{"formula": "amorphous InGaZnO4 (cooled at 3 K/ps)", "case": "O atom (bonded to 1 In, 1 Ga and 2 Zn; 3.50 Å from the defect) at interstitial H (charge +1; as a hydroxyl; nearest metals Zn at 2.4 Å, Zn at 2.5 Å, In at 2.6 Å, In at 2.8 Å and Ga at 3.3 Å)", "xc": "LAK on r2SCAN geometries", "remark": "such values missed their lab check; a learned potential made the glass", "quadrupole coupling C_Q of ¹⁷O [MHz]": 2.54}